SrNi5Si2 (Immm, no. 71)
functional: r²SCAN
states at the Fermi level per eV per atom of its element (Sr 4d): 0.47
states at the Fermi level per eV per atom of its element (Ni 3d): 0.50
states at the Fermi level per eV per atom of its element (Si 3p): 0.42

TaCoB (P21/m)
functional: r²SCAN
states at the Fermi level per eV per atom of its element (Ta 5d): 0.29
states at the Fermi level per eV per atom of its element (Co 3d): 0.62
states at the Fermi level per eV per atom of its element (B 2p): 0.13

Zr4PdCu3 (Pmm2, no. 25)
functional: r²SCAN
states at the Fermi level per eV per atom of its element (Zr 4d): 1.06
states at the Fermi level per eV per atom of its element (Pd 4d): 0.17
states at the Fermi level per eV per atom of its element (Cu 3d): 0.12

CaZn2Si2 (I4/mmm, no. 139)
functional: r²SCAN
states at the Fermi level per eV per atom of its element (Ca 3d): 0.14
states at the Fermi level per eV per atom of its element (Zn 3d): 0.008
states at the Fermi level per eV per atom of its element (Si 3p): 0.16

Sc2RuP (Amm2, no. 38)
functional: r²SCAN
states at the Fermi level per eV per atom of its element (Sc 3d): 0.51
states at the Fermi level per eV per atom of its element (Ru 4d): 0.61
states at the Fermi level per eV per atom of its element (P 3p): 0.22

Pd5Au5In2 (C2/m)
functional: r²SCAN
states at the Fermi level per eV per atom of its element (Pd 4d): 0.29
states at the Fermi level per eV per atom of its element (Au 5d): 0.096
states at the Fermi level per eV per atom of its element (In 5s): 0.14
states at the Fermi level per eV per atom of its element (In 5p): 0.33

Sr2Cu2In (C2/c)
functional: r²SCAN
states at the Fermi level per eV per atom of its element (Sr 4d): 0.63
states at the Fermi level per eV per atom of its element (Cu 3d): 0.11
states at the Fermi level per eV per atom of its element (In 5s): 0.029
states at the Fermi level per eV per atom of its element (In 5p): 1.26

Ca6Ag2Au (Immm, no. 71)
functional: r²SCAN
states at the Fermi level per eV per atom of its element (Ca 3d): 0.71
states at the Fermi level per eV per atom of its element (Ag 4d): 0.026
states at the Fermi level per eV per atom of its element (Au 5d): 0.038

Fe6NiGe6 (Immm, no. 71)
functional: r²SCAN
states at the Fermi level per eV per atom of its element (Fe 3d): 0.58
states at the Fermi level per eV per atom of its element (Ni 3d): 0.86
states at the Fermi level per eV per atom of its element (Ge 4s): 0.021
states at the Fermi level per eV per atom of its element (Ge 4p): 0.18

SrPd4CuSb2 (R-3m, no. 166)
functional: r²SCAN
states at the Fermi level per eV per atom of its element (Sr 4d): 0.40
states at the Fermi level per eV per atom of its element (Pd 4d): 0.40
states at the Fermi level per eV per atom of its element (Cu 3d): 0.19
states at the Fermi level per eV per atom of its element (Sb 5s): 0.056
states at the Fermi level per eV per atom of its element (Sb 5p): 0.76

Au5Sn7 (C2/m, no. 12)
functional: r²SCAN
states at the Fermi level per eV per atom of its element (Au 5d): 0.081
states at the Fermi level per eV per atom of its element (Sn 5s): 0.074
states at the Fermi level per eV per atom of its element (Sn 5p): 0.44

Mn3Cl7F (Cm, no. 8)
functional: r2SCAN+U+rVV10
states at the Fermi level per eV per atom of its element (Mn 3d): 0.081
states at the Fermi level per eV per atom of its element (Cl 3p): 0.062
states at the Fermi level per eV per atom of its element (F 2p): 0.002